Simulation summary

## RhPdCaGe2 in I-4m2
LDA results
formation enthalpy: -0.79 eV per atom

## MoNbTiSi5 in P4/mmm
SOGGA results
density of states within about 0.2 eV of the Fermi energy: 0.744 states/eV per atom

## KScF4 in P4/mmm
r²SCAN results
lowest ω_opt(Γ) (< 0 if imaginary): 136.1 1/cm
direction-averaged optical dielectric constant: 2.354
mean long-wavelength refractive index: 1.534
birefringence (n_e − n_o): -0.051

## MgBePb2P4 in I-4
LAK results
remark: doubtful: it includes the strain energy of another functional's geometry
formation enthalpy: -0.12 eV per atom

## InCrHf2 in P4/mmm, [100] axis strained uniaxially by +2.4%
OFR2 results
volume: 18.6 Å^3/atom

## Li6Br2I3Cl in P1
r2SCAN+D3(BJ) results
CBM effective mass: 0.41 mₑ

## Bi2TlIn in I-42d
PET-MAD-S 1.6 (machine-learned potential) results
formation enthalpy: 0.03 eV per atom

## half-Heusler NbIrGe in F-43m
optB88-vdW results
Hill-averaged shear modulus G_H: 72.41 GPa
aggregate Young's modulus Y (VRH): 192.3 GPa
second-order elastic constant C11: 260.9 GPa
second-order elastic constant C12: 148.5 GPa
second-order elastic constant C44: 85.80 GPa